| Compound | Space group | System | Theory | Remark | Result |
|---|---|---|---|---|---|
| cubic TiMnF$_6$(001) surface | Fm$\bar{3}$m, cubic | 4.0 Å thin film | r²SCAN+rVV10 | - | magnetic moment 0.62 μB per atom |
| monoclinic Al$_5$In$_2$As$_6$Sb | Cm, monoclinic | Sn-on-Al substitution (site 1 of 5), 1 out of 10 | r2SCAN | - | substitution energy 1.79 eV |
| Zr2Si | I4/mcm | Mg substituting for Zr, 1 in 16 | HSE06 | doubtful: it includes the strain energy of another functional's geometry | substitution energy 1.99 eV |
| tetragonal ordered W$_{0.5}$Mo$_{0.5}$Pt | P4/mmm, tetragonal | - | HSE06 | - | density of states within about 0.4 eV of the Fermi level 0.568 states/eV per atom |
| Ta3Nb5As3P5 | Cm | neutral P-on-As antisite (site 2 of 3), 32-atom cell, from the pure elements | SevenNet-l3i5 (machine-learned potential) | - | formation energy -0.62 eV |
| orthorhombic In$_2$Sc$_3$LuF$_{14}$ | Imm2, orthorhombic | - | r2SCAN | - | median energy of the optical transitions 8.971 eV; energy of mixing from Sc2InF7 and Lu2InF7 in the Cmmm structure 3.102 meV/atom |
| monoclinic IrTi$_2$Ge$_2$ | C2/m, monoclinic | - | r2SCAN | - | volume 16.1 Å³ per atom |
| AgFeF4 | Cmcm | Mn substituting for Fe, 1 in 6 | PBEsol | not the ground state | calculated gap between filled and empty levels 0.000 eV |